Computed values

With rev-vdW-DF2//r2SCAN+rVV10, we obtain for the reaction WF6 → WF6* (between the inhibitors) at a full inhibitor layer of aniline (bound by aniline → C6H6N* + ½ H2; 4.5 per nm²), less one molecule per cell, on TiN(100) (clean surface) (1.78 nm² of surface per supercell) (remark: not checked against measurements; the top may be a constrained point on the way into the layer) a transition-state energy referenced to the reactants at infinite separation of -0.33 eV.